{"formula": "am-InGaZnO4", "case": "Ga atom (bonded to 4 O; to 5 O without the defect; 3.81 Å from the defect) at interstitial H (charge +1; as a hydroxyl; nearest metals Ga at 2.3 Å, Zn at 2.6 Å, In at 2.8 Å, In at 2.9 Å and In at 3.0 Å)", "xc": "HSE06 on r2SCAN geometries", "remark": "such values missed their lab check; a learned potential made the glass; includes a lasting rearrangement of the glass", "quadrupole coupling C_Q of ⁷¹Ga [MHz]": 26.8}